| Crystal | Symmetry | Functional | Plasma frequency [eV] | Root-mean-square Fermi velocity [×10⁵ m/s] | Product of resistivity and mean free path [×10⁻¹⁶ Ω m²] | Smallest intraband plasma frequency [eV] | Largest principal plasma frequency [eV] | Resistivity × MFP along the best axis [×10⁻¹⁶ Ω m²] |
|---|---|---|---|---|---|---|---|---|
| HfVSi | Pnma | DFT-r2SCAN | 3.17 | 3.21 | 16.9 | 2.52 | 3.79 | 11.5 |